Calculated properties

According to SCAN, NbSSe [P6₃mc] has a DOS near EF (about ±0.2 eV) of 0.874 states/eV per atom.
According to DFT-PBEsol, the (101̄0) facet of WC (tungsten monocarbide) [P6₃/mmc] (12.6 Å film) has a DOS near EF (about ±0.2 eV) of 0.323 states/eV per atom.
At the DFT (LDA) level, the (112̄0) facet of AuCuSn₂ [P312] (3.7 Å film) shows a DOS near EF (about ±0.2 eV) of 0.448 states/eV per atom.
At the DFT-PBEsol level, the (110) facet of CoFe [Pm3̄m] (7.7 Å film) (remark: doubtful: the cells may differ in a second way, such as a distortion that only some of them made, so their differences needn't come from the stated change) shows a DOS near EF (about ±0.2 eV) of 2.844 states/eV per atom.